DFT results

We ran LDA on NbNi8Ga (space group P4/m) and found that its net moment is 0.00 μB/atom.

When Ag2RuTaO6 (space group R-3) is calculated with r2SCAN, the density is 8.48 g/cm³, the cohesive energy is 5.18 eV/atom and the states at Fermi level is 0.066 per eV per atom.

When Rb3TaS4 (space group I-43m) is calculated with HSEsol, the volume is 31.9 Å³/atom.

When FeF4 (space group I4/mmm) is calculated with r²SCAN linear response, the magnon bandwidth by linear response is 23 meV, the Curie-Weiss temperature by linear response is -141 K and the magnon speed by linear response is 6.0 km/s.

When Al2SiO5 (space group C2/c) is calculated with PBE, the shear modulus is 138 GPa and the Young's modulus is 345 GPa. When Al2SiO5 (sillimanite, Pnma) is measured, the shear modulus is 92.86 GPa (single crystal, 298 K, Hill average from single-crystal elastic constants, Brillouin scattering) and the Young's modulus is 236 GPa (single crystal, isotropic average).

We ran rev-vdW-DF2 on YGe2SbSe6 (space group R3) and found that its energy of formation is -0.65 eV/atom.

When Cu2TcO4Cl3 (space group C2) is calculated with a learned potential, the height above the crystal of the lowest other structure that a search finds, as a learned potential alone relaxes both is -30 meV per atom.

We ran r2SCAN on Ba2MnO2(CO3) (space group Pmc2_1) and found that its density is 5.26 g/cm³, its energy above competing phases is 85 meV/atom and its cohesive energy is 5.62 eV/atom.

When MnFe3B4 (space group Pmc2_1) is calculated with PBE, the net moment is 0.68 μB/atom.

When Cs2Sn5Br12 (space group Cmmm) is calculated with r²SCAN+rVV10, the energy of formation is -1.07 eV/atom.

We ran HSE06 on NaBa2TcH6 (space group Fm-3m) and found that its computed least direct gap is 2.42 eV.

When K2Cd(N3)4 (space group I-4) is calculated with r2SCAN, the density is 2.21 g/cm³, the energy above competing phases is 244 meV/atom and the cohesive energy is 3.88 eV/atom.

When Lu2InC (space group P6_3/mmc) is calculated with r2SCAN, the volume is 20.9 Å³/atom.

When AgAsSe2 (space group Pbam) is calculated with r2SCAN, the density is 5.94 g/cm³, the energy above competing phases is 69 meV/atom, the cohesive energy is 2.78 eV/atom and the states at Fermi level is 0.11 per eV per atom.

We ran PBE on BaTi6S8 (space group R-3) and found that its density is 3.66 g/cm³, its energy above competing phases is 126 meV/atom, its cohesive energy is 5.32 eV/atom and its states at Fermi level is 0.78 per eV per atom.

We ran r2SCAN on K2LiScP2 (space group Ibam) and found that its electronic permittivity by r2SCAN is 5.31.

When ilmenite CdTiO3 (space group R-3) is calculated with r2SCAN, the density is 5.85 g/cm³ and the cohesive energy is 5.40 eV/atom. As measured, it has a density of 5.8 g/cm³ (ilmenite).

We ran PBEsol, harmonic on KTaS3 (space group Cmc2_1) (element: K) and found that its lowest optical phonon at Γ (negative if imaginary) by PBEsol is -42 cm⁻¹, its highest phonon at Γ without the LO shift by PBEsol is 431 cm⁻¹, its lowest phonon among the waves that double the cell (negative if imaginary) by PBEsol is -40 cm⁻¹, its most imaginary phonon (negative, or 0 if there is none) by PBEsol is -42 cm⁻¹ and its top of the phonon spectrum by PBEsol is 431 cm⁻¹.

When O3-NaRhO2 (space group R-3m) is calculated with r²SCAN+rVV10, the net moment is 0.00 μB/atom.

When ordered Au2Se0.5S0.5 (space group P-43m) is calculated with DD-r²SCANH with spin-orbit coupling, the computed band gap is 3.01 eV.

We ran r2SCAN on TlCl (space group Fm-3m) and found that its density is 5.98 g/cm³, its energy above competing phases is 7 meV/atom and its cohesive energy is 2.86 eV/atom. Measurements on TlCl (Fm-3m) find a density of 6.37 g/cm³ (NaCl structure). Measurements on TlCl (Pm-3m) find a cohesive energy of 508 kJ/mol (heats of formation).

When La2Fe3Co2Ni12 (space group R-3m) is calculated with r2SCAN, the density is 8.42 g/cm³, the cohesive energy is 4.73 eV/atom and the states at Fermi level is 0.668 per eV per atom.

When ZrVAs (space group I4/mmm) is calculated with r2SCAN, the energy of formation is -0.97 eV/atom.

We ran r2SCAN on AgLaO2 (space group R-3m) and found that its energy of formation is -2.37 eV/atom.